Computed values

With HSE06-D3//r²SCAN+rVV10, we obtain for CH$_{3}$F/hydroxylated anatase TiO$_{2}$(001), terminal OH density 4.7 nm⁻² (coverage 0.78 per nm², intact) (remark: not checked against measurements; the real surface's reconstruction is left out) an E$_{ad}$ (negative values indicate attraction to the surface) of -0.38 eV. Calculations on SiH$_{3}$N(CH$_{3}$)$_{2}$* → SiH$_{2}$N(CH$_{3}$)$_{2}$* + H* on the Si-terminated Mo$_{5}$Si$_{3}$(110) surface with rev-vdW-DF2 (remark: not checked against measurements) yield a ΔE$_{rxn}$ (species adsorbed separately) of -0.70 eV. With CCSD(T)//ωB97X-D3(BJ), we obtain for the Rh(NH$_{2}$)$_{2}$⁻ + NH$_{2}$ channel of dissociative attachment to Rh(NH$_{2}$)$_{3}$ in the gas phase (remark: not checked against measurements; a ground state's spin is unsure) a thermodynamic energy threshold E$_{thr}$ at 0 K of 1.69 eV. Calculations on rutile-type TiO$_{2}$ with 2 substitutional Y on the Ti sublattice and 1 vacancy on the O sublattice per 8-formula-unit cell (lowest arrangement found, (110) film clamped to the lattice of MoO2, space group C2, the ideal rutile cell's axes a ≤ b) with GGA-PBEsol (remark: the same calculation in r2SCAN+rVV10 missed its lab check; the rutile cell is partly reconstructed; functionals give different space groups; for one orientation of the dopants; r2SCAN+rVV10 missed a lab check of how strain shifts anatase's soft mode; undoped rutile TiO2 comes out much too soft) yield a wavenumber of the soft transverse optical phonon polarised along a of 115 cm^-1, a soft-mode frequency along the b axis of 115 cm^-1, a soft-mode frequency (E ∥ c) of 272 cm^-1, an a-axis soft-mode contribution normalized to the a-axis ionic dielectric constant of 0.34, a soft-mode fraction of the ionic dielectric tensor component ε$_{ion}$,bb of 0.34 and a soft-mode dielectric strength normalised to the sum over all polar phonons (E ∥ c) of 0.12. Calculations on the gas-phase reaction AlBr2 → AlBr + Br with PBE0-D3(BJ) (remark: not checked against measurements) yield a bond dissociation enthalpy (BDE) at 298 K of 243.0 kJ/mol and an entropy change of the reaction at 298 K and 1 bar of 103 J/(mol K). Calculations on a bilayer of MoSSe (S-Mo-Se from the bottom) in AbA CaC stacking (sites lettered from the bottom, anions in capitals) with optB86b-vdW (remark: not checked against measurements; sensitive to the choice of valence shells) yield a ΔE relative to AbA BcB stacking of 7.57 meV per unit cell and a vertical distance between the nearest atomic planes of adjacent layers of 3.132 Å. Calculations on the gas-phase dissociative ionization e⁻ + MnCp → Mn + Cp⁺ + 2 e⁻ with B2GP-PLYP-D3(BJ)//ωB97X-D3(BJ) (remark: not checked against measurements) yield a thermodynamic energy threshold E$_{thr}$ at 0 K of 10.54 eV. Calculations on the ferroelectric orthorhombic phase of HfO$_{2}$ with 50% Zr on cation sites, the dopants filling neighbouring cation layers perpendicular to [100] one after another (stress-free, Hf16Zr16O64 cell, lowest unconstrained path found for polarization reversal in 32 formula units) with r²SCAN (remark: not checked against measurements) yield an energy barrier for polarization reversal of 60.4 meV per formula unit. With ωB97M-V//r²SCAN+rVV10, we obtain for the reaction O-H* + Mo(MeCp)(CO)2(NO) → O-Mo(CO)2(NO)* + MeCpH (Mo(MeCp)(CO)2(NO) = dicarbonyl(methylcyclopentadienyl)(nitrosyl)molybdenum) on hydroxylated monoclinic ZrO2(-111), with 4.5 bridging OH per nm² (1.33 nm² cell) (remark: r2SCAN+rVV10 missed its lab check on barriers) an E$_{TS}$ − E$_{IS}$, with the adsorbed state as initial state (IS) of 1.60 eV and an E$_{TS}$ relative to the separated reactants of 0.42 eV. Calculations on atomic Si adsorbed on Ni/Si-terminated NiSi(010) (axes b < a < c) with r²SCAN+rVV10//rev-vdW-DF2 (remark: the same calculation in rev-vdW-DF2 missed its lab check) yield an E$_{form}$ using SiH$_{4}$ gas and H$_{2}$ gas as references of -0.50 eV. With r²SCAN, we obtain for an In atom (bonded to 4 O; to 5 O without the defect; 2.76 Å from the defect) at an O vacancy holding one H (charge +1; as H on metal; the missing O was bonded to 3 In and 1 Zn; nearest metals Zn at 2.1 Å, In at 2.1 Å, In at 2.6 Å, In at 2.8 Å and Ga at 3.0 Å) in amorphous InGaZnO$_{4}$ (remark: not checked against measurements; a learned potential made the glass; the structure isn't a minimum in HSE06; without the cell's charged background, about 0.2 eV higher per unit of positive charge; with the core hole its sign may differ) an initial-state ΔBE(In 1s) vs. the In mean in the defect-free film of 0.56 eV and an In 1s binding energy shift in the initial-state approximation, relative to the same atom without the defect of 0.28 eV. With LAK + Landauer transport, we obtain for the Al-terminated θ-CuAl2(110) / 3.3 O atoms per nm² / Al2-terminated θ-CuAl2(110) junction (listed from the bottom up, close-packed rows parallel) (remark: the same calculation in r2SCAN missed its lab check on sharp joins of pure metals; an idealized interface) an area-specific resistance of 0.505 fΩ m², an average reflection probability R of 30.8 % and a Landauer G/A of 0.6094 ×10¹⁵ S/m². With rev-vdW-DF2, we obtain for the reaction TaH3Cp2* + H* → TaH2Cp2* + H2* on Si-terminated TaSi2(10-12) a r(Ta···H) of the scissile bond in the transition structure of 2.19 Å, a H···H distance in the TS, forming bond of 0.96 Å, an imaginary frequency of the transition state (magnitude, rigid slab) of 537 cm^-1, a net QTAIM charge on the adsorbate in the transition state of -0.16 e and a zero-point energy correction to the forward activation energy of -0.07 eV. With r²SCAN+rVV10, we obtain for a free-standing (11-20) film of 10 cation layers cut from wurtzite (P63mc) ZnO (at -2% biaxial strain, bare) (remark: not checked against measurements) a layer-averaged cation Bader charge (cation layer 1 from the surface, mean of top and bottom) of 1.22 e, a layer-averaged cation Bader charge (cation layer 2 from the surface, mean of top and bottom) of 1.26 e, a layer-averaged cation Bader charge (cation layer 3 from the surface, mean of top and bottom) of 1.27 e, a layer-averaged cation Bader charge (cation layer 4 from the surface, mean of top and bottom) of 1.27 e and a layer-averaged cation Bader charge (cation layer 5 from the surface, mean of top and bottom) of 1.27 e. Calculations on the etch step (*O)2SiF2 + H2S(g) → (*O)SiF2(SH) + *OH (H2S breaking the Si-O back bond) on hydroxylated (0001) surface of α-quartz SiO$_{2}$ with 9.7 geminal Si-OH groups per nm² (1.44 nm² cell) with r²SCAN+rVV10 (remark: this method missed its lab check on barriers; a higher saddle may lie on the way) yield an E(TS) − E(adsorbed reactants) of 2.02 eV, a TS energy relative to isolated reactants of 1.51 eV and a backward barrier of 1.14 eV. Calculations on Al(ads) on Rh(111) with an existing AlCl coverage of 9.9 nm⁻² (1.01 nm² cell) with rev-vdW-DF2 (remark: this method missed its lab check on clean surfaces; the layer rearranges into a higher form than its reference, and a lower one may exist) yield a formation energy with solid elemental Al as reference of -0.65 eV and a change in adsorbate binding energy from the clean surface (positive = weakened, negative = strengthened) of 0.46 eV. With B2GP-PLYP-D3(BJ)//ωB97X-D3(BJ), we obtain for the gas-phase electron-impact dissociative ionization MoH$_{4}$ + e⁻ → MoH$_{3}$⁺ (rearranged) + H + 2e⁻ (remark: not checked against measurements) a thermodynamic energy threshold E$_{thr}$ at 0 K of 9.85 eV. Calculations on Ba-substituted perovskite SrTiO$_{3}$ (1 Ba on Sr sites per 8 formula units) (stress-free, space group R3m, pseudocubic axes a ≤ b ≤ c) with PBEsol on r²SCAN+rVV10 geometries (remark: this method missed its lab check) yield an a-axis high-frequency permittivity ε$_{∞}$ of 6.24, a high-frequency relative permittivity ε$_{∞}$ in the b direction of 6.24 and an ε$_{∞}$ along c of 6.24. Calculations on the mean spectrum of 8 random O atoms in amorphous In-Zn oxide (In:Zn = 1:3) (defect-free, quenched sample 2, 1 eV broadening, energy scale calibrated to ZnO's measured peak) with r²SCAN with a full core hole (remark: not checked against measurements; a learned potential made the glass) yield an O K-edge σ$_{abs}$ at peak 1 of 2 of 0.92 Mb and an O K-edge XANES peak height (absolute cross section, 2nd of 2 peaks) of 0.80 Mb. With r²SCAN+rVV10//rev-vdW-DF2, we obtain for OSiO* dissociation to SiO* + O* on Si-terminated IrSi(011) (cell axes ordered b < a < c) (remark: not checked against measurements) a ΔE$_{rxn}$ (species adsorbed separately) of 1.31 eV. With PBE0-D3(BJ)//ωB97X-D3(BJ), we obtain for the gas-phase dissociative electron attachment e⁻ + Mo(tBu)Cl5 → Mo(tBu)Cl4⁻ + Cl (remark: not checked against measurements; the neutral has a lower form) a thermodynamic energy threshold E$_{thr}$ at 0 K of -2.16 eV. Calculations on an In atom (bonded to 6 O; 2.68 Å from the defect) at interstitial H (charge +1; as a hydroxyl; nearest metals Ga at 2.4 Å, In at 2.6 Å, In at 2.7 Å, In at 2.9 Å and In at 3.0 Å) in amorphous In-Ga-Zn-O (In:Ga:Zn = 1:2:1) with r²SCAN (remark: not checked against measurements; a learned potential made the glass; without the cell's charged background, about 0.2 eV higher per unit of positive charge; with the core hole its sign may differ) yield an initial-state ΔBE(In 1s) vs. the In mean in the defect-free film of -0.36 eV and an In 1s binding energy shift in the initial-state approximation, relative to the same atom without the defect of 0.09 eV. With r²SCAN, we obtain for the 180° domain wall on (11-20) in wurtzite MgSe (the armchair inversion boundary, at +3% biaxial strain across the polar axis) (remark: not checked against measurements) a domain wall formation energy (DWE) of 64.9 mJ/m², a barrier to domain-wall propagation by one step, whole wall moving together of 68.9 mJ/m² and a polarization change across the domain wall of 89.7 μC cm⁻². Calculations on the reaction Mo(NtBu)2(NMe2)* + H2 → MoH(NtBu)2* + HNMe2 on amorphous Si3N4 with 4.3 NH2 and 4.3 NH per nm², carrying the product of N-H* + Mo(NtBu)2(NMe2)2 → N-Mo(NtBu)2(NMe2)* + HNMe2 (2.33 nm² cell, gas at 10 Pa) with transition-state theory on optB88-vdW//r²SCAN+rVV10 (remark: not checked against measurements; its edge-sharing tetrahedra may be unusually reactive; one patch of a glass that a learned potential made; the reference surface relaxed to a lower form; the slab has a lower form) yield a log k$_{b}$ (base 10, backward reaction, s⁻¹) at 250 °C of 5.6 and a log10 of the reactive uptake coefficient at 250 °C of -16.5.